Calculated properties

crystal & space group & theory & harmonic average of the effective mass of holes over crystal directions [m0] \\
\hline
1T-SnSSe & - & PBE+D3(BJ) & 0.696 \\
MgZnSiO4 & Imma & PBE+D3(BJ) & 1.125 \\